DFT results

1. manganese monophosphide (MnP) (Cmcm, no. 63): HSE (remark: without LO-TO splitting) highest zone-center phonon frequency 530 cm-1
2. MgGeP2 (P-4m2): r²SCAN lattice constant a 3.846 Å, lattice constant c 5.919 Å, density 3.013 g/cm³, mean distance to the nearest neighbour 2.394 Å, shortest distance from Mg to its first shell of neighbours 2.497 Å, longest distance from Mg to its first shell of neighbours 2.497 Å; vs experiment: MgGeP2 (sphalerite, F-43m): density = 2.92 g/cm³ (298 K, X-ray)